First-principles data

AgF4Pd, (100) thin film, ~11 Å slab cut parallel to {110} of the tetragonal parent structure, with Br occupying the outermost F sites by HSE03 → mean density of states in a window of roughly ±0.2 eV centred on EF 0.339 states/eV per atom
PSe3Sn [P2_1/c, monoclinic], substitutional gallium on the tin site, 1/8 substitution by r²SCAN → substitutional energy 0.9 eV
C6Si5W [P2, monoclinic], substitutional boron on the carbon site (next to 3 Si and 1 W), 1/12 substitution by GGA-PBEsol → substitutional energy 0.2 eV
BeTe2Zn [Pmc2_1, orthorhombic], neutral zinc antisite on the tellurium site (site 1 of 2), cell size N_atoms = 32 by SCAN+rVV10 → calculated HOMO-LUMO energy gap ΔEHL 0.645 eV